According to rev-vdW-DF2 on r2SCAN+rVV10 geometries, one Se atom on free-standing monolayer h-BN with a four-atom hole (one N and its three neighbours) (remark: barely checked against measurements; bonds of the sheet break open) has a ΔE vs a pristine-sheet adatom (deepest site) of -4.39 eV.
At the r2SCAN level, iridium diffusing by the vacancy mechanism in Pd₂Si (space group P-62m, hexagonal) (occupying the Pd lattice site, associated with a missing Pd atom) (remark: this method missed its lab check) shows a diffusion activation energy at constant vacancy concentration of 1.31 eV.
At the PBEsol ΔSCF on r2SCAN+rVV10 geometries level, an F atom (bonded to C; one of 6 alike) of intact adsorbed hexafluoroacetylacetone (enol) on Cu₂O(111) (clean surface) (θ = 0.81 nm⁻²) (remark: its lab check passed, but had no case like this; another termination may be more stable; the surface is metastable, as it has a lower form; includes a rearrangement of the slab; at best metastable, as a reacted form is lower; less sure, as electrons probably drifted into a level that the hole pulls down) shows a binding energy E_b of the fluorine 1s level with respect to the vacuum level of the surface without adsorbates (calibrated to one measured line) of 692.42 eV.
According to HSE06+D3(BJ), an O vacancy with added 2 H near the interface of amorphous Al2O3 on SnO(001) (2.7 angstroms inside the SnO from interface 1) (remark: one site in one model; the passivant doesn't stay bonded at the defect) has a total spin moment in charge state +3 of 1 Bohr magnetons and a Hirshfeld spin moment of the Sn atom carrying the most spin, charge state +3 of 0.34 Bohr magnetons.
According to harmonic transition-state theory on RPBE//rev-vdW-DF2, the decomposition of chemisorbed or physisorbed SiH₂F to surface-bound SiH₂ and F on Co/Si-terminated CoSi₂(110) has a log10 k_fwd (s⁻¹) at 200 °C of 3.3, a log10 k_fwd (s⁻¹) at 300 °C of 5.0, a log10 k_fwd (s⁻¹) at 400 °C of 6.2 and a log10(k_rev/s⁻¹) at 300 °C, per site at unit coverages of 7.1.
According to harmonic transition-state theory on rev-vdW-DF2, the reaction Ir(C2H4)2(Cp)* → Ir(C2H4)(Cp)* + C2H4* on Ir(111) precovered with 1.9 (Cp) per nm² (simulation cell of 1.61 nm² in the surface plane) (remark: this method missed its lab check on clean surfaces' barriers; the layer has a lower arrangement that the search missed; the barrier may be too high, as the path starts above the reactants' lowest state; may be too fast, as any rise to the separated fragments isn't counted) has a log10 k_fwd (s⁻¹) at 200 °C of -0.8, a log10 k_fwd (s⁻¹) at 300 °C of 1.6, a log10 k_fwd (s⁻¹) at 400 °C of 3.2 and a log10 γ (reaction probability per gas-phase collision with the surface, no blocking by the layer, 300 °C) of -7.4.
According to RPBE ΔSCF on r2SCAN+rVV10 geometries, an O atom (bonded to C and Sn) of intact adsorbed Sn(OMe)4 on Cu(111) (clean surface) (θ = 1.14 nm⁻²) (remark: its lab check passed, but had no case like this; partly dissociated, with a bond stretched by over 18%; a charge-transfer final state, so the main line may lie higher) has an O 1s binding energy (referenced to the Fermi level, calibrated to one measured line) of 530.77 eV.
At the HSE06 level, a zinc substitutional on silicon in zinc blende SiGe (space group F-43m, cubic) (an ordered alloy, charge -1, spin 1/2, about Cs symmetry, nucleus: Ge with 3 Si at 2.38 to 2.41 Å and 1 Zn at 2.39 Å, 3.93 Å from the atom with the most spin, mean of 2 alike) (remark: probably depends on the cell's size; the isotropic part lacks core polarization) shows a ⁷³Ge A-tensor principal component with the smallest absolute value of -1.97 MHz, an intermediate-magnitude principal value of the ⁷³Ge hyperfine tensor of -2.18 MHz and a largest-magnitude principal value of the ⁷³Ge hyperfine tensor of -7.56 MHz.
According to PBEsol on r2SCAN geometries, O solute atom at an C lattice site, coherent TB on (111), in C (space group Fd-3m, cubic) (charge state 0) (remark: not checked against measurements) has an E_seg at the site nearest the fault plane, negative for binding of -0.021 eV and a ΔE_seg (most favorable site near the fault, negative = segregation favored) of -0.194 eV.
At the LAK on r2SCAN geometries level, a Zn atom (bonded to 3 O and 1 H; to 4 O without the defect; 1.83 Å from the defect) at an O vacancy holding one H (charge +1; as H on metal; the missing O was bonded to 4 Zn; nearest metals Zn at 1.9 Å, Zn at 1.9 Å, Zn at 2.0 Å, Zn at 2.5 Å and Zn at 3.5 Å) in a-In-Zn-O (cation ratio In:Zn = 1:2) (remark: such values missed their lab check; a learned potential made the glass) shows a ⁶⁷Zn NQCC (C_Q) of -24.6 MHz.
At the r2SCAN+rVV10 on r2SCAN geometries level, the recoil ejection of HfF from the surface of rearranged form of amorphous HfO2 with F, then modified (O replaced by 2 F: 1.7 per nm²) (outward-normal kick to the whole HfF group, 5 Hf-O and 2 Hf-F bonds to the surface, Hf 3.35 Å below the highest atom, 1.19 nm² cell, 0 K) (remark: not checked against measurements; a learned potential made the glass) shows an unrelaxed removal energy of neutral HfF (all atoms fixed) of 20.79 eV.
At the HSE06-D3(BJ)//r2SCAN+rVV10 with a ωB97M-V cluster correction level, the etch step (*Si)2(*SiH)Si• + HBr(g) → (*Si)2(*SiH)SiBr + H(g) (the dangling bond taking Br from HBr) on H-terminated Si(100)-(2×1) (one H per dimer atom) (periodic slab with a lateral area of 1.18 nm²) (remark: not checked against measurements) shows an energy of adsorption before reaction (negative = favourable) of -0.15 eV, an overall reaction energy (isolated reactants to isolated products) of 0.14 eV, a ΔE_rxn from isolated reactants to adsorbed products (before desorption) of 0.23 eV and a desorption energy of the gas-phase product of -0.09 eV.
According to HSE06-D3(BJ)//r2SCAN+rVV10, the etch step (*Ge)GeH3 → *GeH + GeH2(g) (GeH2 leaving; once the site has reacted with 2 H2) on hydrogen-terminated germanium (111) with one Ge-H bond per top-layer atom (periodic slab with a lateral area of 1.25 nm²) (remark: its k-points omit Γ, so the gap may be too wide; the saddle covers only part of the step) has a computed thin-slab bandgap (transition state, surface states included) of 1.52 eV.
According to DD-RSH-CAM, an iridium substitutional on scandium in ScAl₇N₈ (space group Cm, monoclinic) (ordered phase of the alloy) has a closest iridium–nitrogen distance, charge state 0 of 2.03 Å, an iridium displacement from the lattice site in the 0 charge state of 0.07 Å, a closest iridium–nitrogen distance, charge state -1 of 2.12 Å, an iridium displacement from the lattice site in the -1 charge state of 0.17 Å, a closest iridium–nitrogen distance, charge state -2 of 2.02 Å and an iridium displacement from the lattice site in the -2 charge state of 0.54 Å.
At the PBEsol level, the band of the C-H stretch of CH3 bonded to N (2 modes per cell) at the reacting site after the step O-HfCl3* + Me2NNH2 → O-HfCl2(NHNMe2)* + HCl (earlier: HfCl4 binds at O-H and loses Cl as HCl) on α-cristobalite SiO2(101) with 4.9 single silanols per nm² (1.6 nm² cell) (remark: such values missed their lab check in r2SCAN+rVV10; the product may have lower forms) shows a harmonic band position averaged over modes with intensities as weights of 3019 cm^-1.
According to r2SCAN+rVV10//rev-vdW-DF2, H2O adsorbed on Ru(0001) precovered with 1.3 cod per nm² (1.59 nm² cell, cod: 1,5-cyclooctadiene) (remark: the same calculation in rev-vdW-DF2 missed its lab check on clean surfaces; the clean surface's cell may differ in width) has a coverage-induced change in adsorption energy from the clean surface (positive if weaker) of 0.12 eV.
According to PBEsol, O diffusion along the Σ3 (110) twist grain boundary in bcc Mo (remark: the same calculation in r2SCAN missed its lab check; the path in the bulk is nearly flat, and its top is unsure) has a minimum activation energy over directions, referenced to bulk diffusion of 0.87 eV and a ΔQ + E_seg for the direction of lowest activation energy, with ΔQ = Q_gb − Q_bulk of -0.54 eV.
At the HSE06 on r2SCAN geometries level, a Ga atom (with a share of the trapped electrons; neighbours O at 1.87, 1.92 and 1.98 Å; nearest metal Ga at 2.56 Å; 1.45 Å from the defect) at an O vacancy (charge 0; the missing O was bonded to 2 Ga and 1 Zn; nearest metals Ga at 1.4 Å, Ga at 1.6 Å, Zn at 2.4 Å, Ga at 3.1 Å and Ga at 3.3 Å) in a-Ga-Zn-O (cation ratio Ga:Zn = 2:1) (remark: such values missed their lab check; a learned potential made the glass) shows a C_Q(⁷¹Ga) of -14.9 MHz and an EFG asymmetry parameter η of 0.49.
At the r2SCAN+rVV10 level, Cl2 adsorbed on bare GaAs(110) (coverage 0.74 per nm², intact) (remark: at best metastable, as a reacted form is lower in r2SCAN+rVV10) shows an adsorbate net charge from Bader analysis of -0.50 e and a change in vacuum level on adsorption of 0.50 eV.
At the r2SCAN level, an In atom (bonded to 5 O; 3.83 Å from the defect) at interstitial H (charge -1; as H on metal; nearest metals Ga at 1.6 Å, In at 2.9 Å, In at 3.1 Å, Zn at 3.2 Å and In at 3.3 Å) in amorphous In-Ga-Zn oxide (In:Ga:Zn = 10:1:1) (remark: not checked against measurements; a learned potential made the glass; the structure isn't a minimum in HSE06; usually not the lowest form at this charge; without the cell's charged background, about 0.2 eV higher per unit of positive charge; with the core hole its sign may differ) shows an initial-state indium 1s core-electron binding energy minus its mean value in the film without defects of -0.04 eV and an initial-state In 1s core-level binding energy shift relative to the same atom in the defect-free structure of -0.12 eV.
At the r2SCAN+rVV10 level, the band of the antisymmetric N-H stretch of NH2 bonded to Mo (mixed with the antisymmetric N-H stretch of weakly hydrogen-bonded NH2 bonded to Si; one mode per cell) at the reacting site after the step N-MoF5* + NH3 → N-MoF4(NH2)* + HF (earlier: MoF6 binds at N-H and loses F as HF; one surface proton had also moved) on β-Si₃N₄(0001) with 6.0 NH₂/nm² and 6.0 NH/nm² (lateral cell size 1.5 nm²) (remark: not checked against measurements; the product may have lower forms) shows an integrated IR absorption intensity per cell, polarised along the surface normal of 5.0 km/mol.
According to PBEsol, anatase TiO₂ co-doped with 3 V and 1 Li on Ti sites per 16 formula units (minimum-energy configuration among those examined, symmetry P1, at zero applied stress, ideal anatase axes ordered a ≤ b) (remark: the same calculation in r2SCAN+rVV10 missed its lab check; the cell is polar, so this may be a frozen ferroelectric's response) has a soft-mode frequency along the a axis of 69 cm^-1, a frequency of the soft mode polarized along b of 56 cm^-1, a soft-mode frequency along the c axis of 334 cm^-1, a fractional soft-mode contribution to ε_ion along a of 0.17, a proportion of the ionic dielectric response along b arising from the soft phonon of 0.34 and a ratio of the soft-mode dielectric strength to the ionic permittivity along c of 0.09.
According to r2SCAN on HSE06 geometries, Ga on Mg's site next to N on O's site in MgO (space group Fm-3m) (charge +1, spin 1/2, about C2v symmetry, nucleus: N with 1 Ga at 1.99 Å and 5 Mg at 2.17 to 2.22 Å, part of the defect and with the most spin) has a ¹⁴N quadrupole coupling constant e²qQ/h of 5.91 MHz and a spin-up minus spin-down electron count in the atom's Voronoi cell of 0.759 electrons.
According to HSE06, a palladium substitutional on lanthanum in rhombohedral perovskite LaAlO₃ (remark: less sure for a partly filled d or f shell; r2SCAN misplaces the host's 4f levels; the host's gap may be too narrow) has an ε(+/0) − E_v of 0.81 eV, an E_c − ε(+/0) of 4.67 eV, an ε(0/−) − E_v of 1.79 eV, an E_c − ε(0/−) of 3.69 eV, an ε(−/2−) − E_v of 2.38 eV and an E_c − ε(−/2−) of 3.10 eV.
According to transition-state theory with Eckart tunneling on CCSD(T)//ωB97X-D3(BJ), the gas-phase oxidative addition MoI4 + CH4 → MoH(CH3)I4 (remark: the same calculation in ωB97M-V missed its lab check on rates; needs a change of spin, so may be far slower; may be far slower at low pressure; a path in another spin may be far faster; its basis overbinds saddles with such heavy atoms, so the barrier is probably too low) has a log10(k_∞/cm³ molecule⁻¹ s⁻¹) at 100 °C on the singlet surface of -39.0, a log10(k_∞/cm³ molecule⁻¹ s⁻¹) at 200 °C on the singlet surface of -33.4, a log10(k_∞/cm³ molecule⁻¹ s⁻¹) at 300 °C on the singlet surface of -29.7 and a log10(k_∞/cm³ molecule⁻¹ s⁻¹) at 400 °C on the singlet surface of -27.1.
According to PBEsol on r2SCAN geometries, Zn substituted at the Ti position in non-crystalline TiSi (avg. over sites) (remark: not checked against measurements; a learned potential made the glass) has an E_sub (vs. bulk Zn and bulk Ti) of 1.37 eV.
According to r2SCAN + transition-state theory with a kT/h prefactor, a normal Si–Si bond in the vicinity of the Si(001)-SiO₂ interface (model no. 2) (1.9 Å into the Si from interface 1, total charge 0, reaction: Si-Si + NH3 → Si-NH2 + H-Si) (remark: one path at one site in one model; an end point may not be fully relaxed; more than one step, with one saddle converged; not checked against measurements) has a log10 of the backward rate constant in s⁻¹, including ZPE correction, at 125 °C of -11.3 and a log10 of the backward rate constant in s⁻¹, including ZPE correction, at 400 °C of -1.2.
According to HISS, H interstitial in 4:1:1 (In:Ga:Sn) amorphous In-Ga-Sn oxide (N = 155 atoms, sample 2, E_F − E_CBM = 0, with respect to ½H₂) (remark: a learned potential made the glass; the activation energy is too high, to judge by measurements on In-Ga-Zn oxides) has an E_form,min + E_mig (long-range), charge +1 of 0.16 eV.
At the PBEsol (partly with r2SCAN force constants) + T-matrix level, the oxygen interstitial in GaN (neutral charge state) (remark: not checked against measurements; rough, as an atom is too loosely held to be harmonic) shows a f_res,min from the phonon scattering phase shifts, sharp or broad resonance of 2.8 THz.
According to HSE06, near-interfacial O_i defect in an a-HfO₂/a-In₃GaZn₂O₈ stack (a-In₃GaZn₂O₈, distance to interface 2 = 4.3 Å, q = +2: bonds to 2 In + 2 Zn, q = -2: bonds to 3 In + 1 Zn) (remark: one site in one model; includes a wider rearrangement of the stack; the defect moves or rebonds away from this site; not converged with the cell's size; this method missed its lab check) has a disproportionation energy U_eff for 2 D^q → D^(q+1) + D^(q−1), q = 0 of 0.45 eV.
According to HSE06 on r2SCAN geometries, SiC (space group P63mc) (wurtzite structure, in shear on (10-10) along [-12-10], other stresses relaxed) (remark: the same calculation in r2SCAN missed its lab check) has an ideal shear strength (estimated at the r2SCAN peak strain) of 39.7 GPa.
At the PBEsol ΔSCF on r2SCAN geometries level, an N atom (bonded to 5 Ta at 2.07 to 2.34 Å; 2.3 Å from the defect's centre; 4.0 Å into the electrode from the electrode's other outer plane) at interstitial O (3.3 Å into the electrode from the electrode's outer plane) in a stack of amorphous Al2O3 between TaN(001) electrodes with 4.8 more O per nm² (remark: atoms' shifts narrowly missed their lab check; one small model of the interface; the stack has a lower, rebuilt form; includes a wider rearrangement of the stack) shows a N 1s BE (vs. E_F, calibrated to one measured line) of 397.41 eV, a N 1s XPS chemical shift from the mean line of the electrode interior in the defect-free stack of -1.01 eV, an initial-state component of the N 1s binding-energy shift, referenced to the average peak position inside the electrode in the defect-free structure of -0.97 eV and a total minus initial-state N 1s core-level shift, both measured from the mean line inside the electrode in the defect-free model of -0.04 eV.